| compound | space group | system | functional | remark | phonon thermal conductivity normal to the c-axis at room temperature [W/(m K)] | lattice contribution to the thermal conductivity in the c direction at room temperature [W/(m K)] |
|---|---|---|---|---|---|---|
| 4H-SiC | P6₃mc | Pd substitutional on C (Pd(C)), 4H polytype, C(h) site, q = +2, no phonon-carrier scattering, defect concentration 1×10²⁰ cm⁻³ | r2SCAN + T-matrix and Boltzmann transport | this method missed its lab check on dopants that give free carriers; the defect's scattering is probably a little low | 160 | 147 |